First-principles data

YMg4Rh5 in P4/mmm by r2SCAN meta-GGA → states at the Fermi level 0.43 per eV per atom